dissociation of adsorbed CH3C(CH2)C(CH3)CH2O into adsorbed CH3C(CH2)C(CH3)CHO and H on Ru(10-15)
functional: RPBE//rev-vdW-DF2
activation barrier from the adsorbed reactant: 0.84 eV

first intermediate in the aqueous cleavage of the Ge-N bond of Ge(OH)3-NH2 (a cluster model of the oxidised surface of a nitride of Ge) by HF2⁻, 3 further explicit waters, etchant at 1 mol/L, associative path; at this point: adduct
functional: B3LYP-D4/C-PCM
Ge-N distance (bond to the leaving group): 2.047 Å
Ge-F distance (new bond): 1.881 Å
angle between the new bond and the bond to the leaving group: 177 degrees

HfO2/SiO2/Si(001) structure with nitridation of the SiO2 layer, Si atom (bonded to 4 Si at 2.35 to 2.36 Å; 7.1 Å into the Si from the Si/SiO2 interface at the channel's lower face) in a stack
functional: HSE06 ΔSCF
remark: atoms' shifts narrowly missed their lab check; one small model of the interface; the frozen core made Si's shifts 12% too large in test molecules
core-level Si 2p binding-energy shift (relative to the mean line inside the Si): 0.00 eV

Mo(HCl)NCl3* on the Mo/N-terminated β-Mo2N(001) surface
functional: r2SCAN+rVV10//rev-vdW-DF2
remark: the same calculation in rev-vdW-DF2 missed its lab check; some starts fell apart, so it may be short-lived
formation energy (against Mo(s), HCl(g), NH3(g) and H2(g)): -5.58 eV